[r²SCAN] Co1 Ge1 Mg1 [P4/nmm], lattice fixed to that of CoGaGe: electronic DOS in a window of about ±0.2 eV centered on the Fermi energy = 0.397 states/eV per atom, spin polarisation near the Fermi level = 37.00 %, maximum site-projected spin moment = 0.568 Bohr magnetons
[r²SCAN] NbV3Mo2Si2 [Pmm2], +1% uniaxial strain along [010]: electronic DOS in a window of about ±0.2 eV centered on the Fermi energy = 0.613 states/eV per atom, E_strain = 1.584 meV per atom, applied uniaxial stress (σ > 0 for tension) = 3.511 GPa
[r²SCAN] Al1 Fe1 Mn7 Ta3 [P3m1]: total magnetic moment per atom = 0.89 μB/atom
[LDA] Ga1 O3 Sc1 [P6₃/mmc], lattice fixed to that of ScInO₃: hole effective mass (harmonic mean over directions) = 0.531 m_e
[rev-vdW-DF2] Ag1 S1 Te1 Y1 [R-3m]: hole effective mass (harmonic mean over directions) = 0.712 m_e
[MACE-MPA-0 (machine-learned potential)] RuCu3Al8 [C222]: formation energy from the elements = -0.27 eV atom⁻¹
[r²SCAN] Pb4 Pd3 [C2/m]: formation energy from the elements = -0.27 eV atom⁻¹
[rev-vdW-DF2] Cl2 H8 N4 Zn1 [C2/m]: computed bandgap = 4.50 eV
[GLLB-SC] InSe, sheet, +1.6% uniaxial strain along a shortest lattice vector, other dimensions held: average electron effective mass = 0.20 m_e
[LDA] O4 S1 Zn2 [P2/c] (remark: doubtful: it includes the strain energy of another functional's geometry): formation energy from the elements = -1.43 eV atom⁻¹
[r²SCAN] C2 In1 La6 Sb1 [Fm-3m]: mean atomic volume = 28.4 A^3/atom
[GGA-PBEsol] Al1 Co1 Mg2 [P6₃/mmc]: electronic DOS in a window of about ±0.2 eV centered on the Fermi energy = 0.776 states/eV per atom
[r²SCAN] Ga1 Hf1 Ni1 [P-62m], +2% [0001] uniaxial strain: ⟨ε⊥⟩ = -0.729 %
[GGA-PBEsol] SrSbVO5 [P-1], -3% biaxial strain in the (100) plane, other dimensions held: hole effective mass (harmonic mean over directions) = 1.643 m_e, E_strain = 9.526 meV per atom, average in-plane normal stress (+ tensile, − compressive) = -3.312 GPa
[GGA-PBEsol] Cr3Si [Fm-3m]: K0 = 232 GPa
[r²SCAN] Fe1 Ir1 La1 Sn2 [I-4m2] (remark: not the ground state): formation energy from the elements = -0.39 eV atom⁻¹
[PET-OMAD-S (machine-learned potential)] Al1 As3 Ga5 Sb3 [P3m1]: elastic tensor component C44 = 27.13 GPa, polycrystalline Poisson's ratio ν (Hill average) = 0.268, Vickers hardness (empirical model) = 4.484 GPa, longitudinal sound velocity vl (polycrystalline) = 4.244 km s⁻¹, transverse elastic wave velocity in the polycrystal = 2.389 km s⁻¹, θD^el = 268.2 K
[r²SCAN] HfTiP [P-62m], +0.5% uniaxial strain along [11-20]: cell length a = 6.773 Å, cell parameter along the c axis = 3.613 Å, mass density = 8.904 g/cm3, average distance from each atom to its closest neighbor = 2.585 Å, shortest center-to-vertex distance in the Hf coordination polyhedron = 2.731 Å, longest Hf bond length in the first coordination shell = 3.028 Å
[LDA] SnSSe [Pccm]: formation energy from the elements = -0.23 eV atom⁻¹
[HSE] Ge1 Li2 Ra1 Se4 [I-42m], -1.6% [100] uniaxial strain: computed bandgap = 2.46 eV
[GGA-PBEsol] Co1 Fe4 Pd3 [P4/mmm]: total magnetic moment per atom = 1.76 μB/atom
[OFR2] Ba1 Bi1 Ca1 O6 Sn1 [F-43m], under 12 GPa: electronic DOS in a window of about ±0.2 eV centered on the Fermi energy = 0.100 states/eV per atom
[LDA] GeFBr [C2/m]: hole effective mass (harmonic mean over directions) = 0.762 m_e
[HSE] Tl2Cu3Se4 [Fmmm]: electronic DOS in a window of about ±0.2 eV centered on the Fermi energy = 0.451 states/eV per atom